InGa3NP2As (space group Pmm2, No. 25); HSE06; energy of mixing ΔE_mix (reference states: In4NP2As and Ga4NP2As, both in space group Pmm2) -27.77 meV/atom
In3GaNP2As (space group Pm); optB88-vdW (remark: doubtful: it includes the strain energy of another functional's geometry); energy of mixing ΔE_mix (reference states: In4NP2As and Ga4NP2As, both in space group Pmm2) 1.176 meV/atom